Simulation summary

compound & space group & theory & E_f [eV per atom] \\
\hline
ScTaSe2Te2 & P-6m2 & PBE+D3(BJ) & -0.71 \\
VPd15Ga2Al2 & P4/mmm & PBE & -0.49 \\